DFT results

formula  space group  method  shallow-donor binding energy in the hydrogenic effective-mass approximation [meV]  effective Bohr radius of a hydrogenic donor [Å]  ε_static (point-charge screening)
Hg₃Zn₅Sn₈P₁₆  C2  r²SCAN+rVV10  4.5  109.6  14.5